Computed values

| compound | system | functional | remark | result |
|---|---|---|---|---|
| bare TiN(100) | ordered monolayer of the phosphonic acid C8H19O3P (R-PO(OH)2 → RPO3* + H2, R = octyl), 4.48 molecules per nm², 2 per cell | rev-vdW-DF2 | this kind of calculation missed its lab check | d_SAM (top uncoated-surface atom to top adsorbate atom, excl. H) 10.8 angstrom |
| chlorine-doped In2O3 (Ia-3) containing 9.5×10²⁰ cm⁻³ of substitutional Cl_O (2.08% of that sublattice) | neutral dopants in a periodic supercell, undoped r2SCAN lattice parameters, without SOC | LAK on r²SCAN geometries | not checked against measurements | ratio of free-electron concentration to dopant concentration 1 |
| the gas-phase ion-pair formation e⁻ + B(SH)3 → B(SH)2⁺ + SH⁻ + e⁻ | - | r²SCAN-D4//ωB97X-D3(BJ) | not checked against measurements | thermochemical reaction threshold ΔE(0 K) 8.99 eV |
| (Gd, Nb) co-doped monoclinic HfO2 (P21/c) with 3.12% Gd and 3.12% Nb on the cation sites | stress-free, Hf30GdNbO64 SQS supercell, one configuration | r²SCAN+rVV10 | - | lattice parameter β of the monoclinic cell 99.2 deg; unit-cell volume per cation site 34.37 Å3 |